Computed values

1. SrLaNiO4(100) slab [I4mm], 7.6 Å thick layer: PBEsol (remark: doubtful) work function 3.76 eV
2. Hf5RuRh4(110) slab [P4/mmm], 4.6 Å thick layer: PBEsol work function 3.98 eV
3. Sr4Au2N(100) slab [I4/mmm], 7.6 Å thick layer: HISS work function 2.49 eV
4. Au2Cu3 [Immm], (110) surface, 8.6 Å film: r2SCAN work function 4.95 eV
5. W5Cr [C2/m], (110) surface, 8.9 Å film: LDA work function 4.27 eV
6. MgYGe(001) slab [I4/mmm], 22.7 Å thick layer: PBEsol work function 3.01 eV
7. MgTa4Rh5(110) slab [P4/mmm], 8.2 Å thick layer: r2SCAN work function 4.51 eV
8. Sc3Cu [Immm], (010) surface, 9.5 Å film: HISS work function 3.28 eV
9. LiMoOsAl(110) slab [F-43m], 10.6 Å thick layer: r2SCAN+SOC work function 4.10 eV
10. YZrCu2Ga2(11-20) slab [P-6m2], 8.5 Å thick layer: optB88-vdW work function 3.89 eV
11. NbPt3, (100)-oriented film, ≈9 Å thick, Pt → Pd substitution at the outermost Pt sites: HSE03 work function 4.68 eV
12. Nb4WSi3(100) slab [I4/mcm], 9.9 Å thick layer: r2SCAN work function 4.25 eV
13. La5Se4S(100) slab [I4/mmm], 8.5 Å thick layer: HSE06 work function 2.30 eV
14. Ta6Nb [R-3], (11-20) surface, 12.3 Å film: vdW-DF work function 3.85 eV
15. Zr5RuFe4(110) slab [P4/mmm], 4.5 Å thick layer: r2SCAN work function 3.71 eV
16. CoNi2Zn(10-10) slab [R-3m], 5.1 Å thick layer: PBEsol work function 4.67 eV
17. FeCoPt(11-20) slab [P-6m2], 10.2 Å thick layer: SCAN+rVV10 work function 4.94 eV
18. Zr4PdAu [P4/mmm], (110) surface, 9.3 Å film: PBEsol work function 3.81 eV
19. SrLa5Ag6 [Cmmm], (010) surface, 8.0 Å film: HSE06 work function 2.86 eV
20. TaNb2W3(110) slab [P4/mmm], 4.5 Å thick layer: r2SCAN+SOC work function 4.56 eV
21. NbW2Mo2S10 [Cm], two-dimensional crystal, 2-layer: HSEsol work function 6.15 eV
22. ScHfP2(110) slab [I4_1/amd], 5.5 Å thick layer: HSE06 work function 3.95 eV
23. TaCu(001) slab [P4/nmm], 15.1 Å thick layer: r2SCAN work function 5.14 eV
24. Ba2N(10-11) slab [R-3m], 6.7 Å thick layer: HSE06 work function 2.16 eV
25. BaPtZn3(100) slab [I4mm], 4.4 Å thick layer: HSE06 (remark: doubtful: the cells may differ in a second way, such as a distortion that only some of them made, so their differences needn't come from the stated change) work function 2.62 eV
26. MgFeRhPt(110) slab [F-43m], 8.6 Å thick layer: HSE06 work function 4.38 eV
27. Zr4PtGa(101) slab [P4/mcc], 8.4 Å thick layer: LDA work function 3.93 eV
28. Au3In2Sn [P21/m], (010) surface, 5.8 Å film: HSE06 work function 4.30 eV
29. Ca2LaZn2Ga2(11-20) slab [R-3m], 11.1 Å thick layer: PBEsol (remark: doubtful: the cells may differ in a second way, such as a distortion that only some of them made, so their differences needn't come from the stated change) work function 3.44 eV
30. GaAl5(11-20) slab [P-6m2], 4.3 Å thick layer: PBEsol (remark: doubtful) work function 4.22 eV
31. CaP3(110) slab [C2/m], 10.6 Å thick layer: LDA work function 4.18 eV
32. TaPd(100) slab [P4/nmm], 8.2 Å thick layer: MS1 work function 3.99 eV